| Compound | Space group | System | Theory | Remark | Result |
|---|---|---|---|---|---|
| 4H-SiC | P63mc, #186 | silicon-oxygen pair (Si_C–O_i), 4H polytype, charge -1, spin 1/2, on the hexagonal site of C, about Cs symmetry, nucleus: Si with 1 O at 1.82 Å, 3 C at 1.89 to 1.90 Å and 1 Si at 2.24 Å, 2.24 Å from the atom with the most spin | PBEsol on HSE06 geometries | this charge is never the stable one | net spin on the atom (in its Voronoi cell) 0.132 electrons |
| A-La2O3 | - | manganese at the lanthanum position (MnLa), charge +1, spin 3/2, about Cs symmetry, nucleus: Mn with 4 O at 1.76 to 1.83 Å, part of the defect and with the most spin | HSE06 | this charge is never the stable one | net spin on the atom (in its Voronoi cell) 2.811 electrons; net s spin on the atom (in its PAW sphere) 0.015 electrons; net p spin on the atom (in its PAW sphere) 0.021 electrons; net d spin on the atom (in its PAW sphere) 2.751 electrons |
| monoclinic HfO2 | P21/c, #14 | sulfur-scandium pair (SO–ScHf), charge 0, spin 1/2, on the O site with 3 Hf at a mean 2.08 Å, about C1 symmetry, nucleus: Hf with 6 O at 2.04 to 2.21 Å and 1 S at 2.85 Å, 2.85 Å from the atom with the most spin | PBEsol on HSE06 geometries | this charge is never the stable one | net spin on the atom (in its Voronoi cell) 0.027 electrons |
| cubic boron nitride | - | Cu-on-B substitution, charge -1, spin 1/2, about Cs symmetry, nucleus: Cu with 4 N at 1.81 to 1.82 Å, part of the defect and with the most spin | HSE06 | - | net spin on the atom (in its Voronoi cell) 0.616 electrons; net s spin on the atom (in its PAW sphere) 0.002 electrons; net p spin on the atom (in its PAW sphere) 0.029 electrons; net d spin on the atom (in its PAW sphere) 0.560 electrons |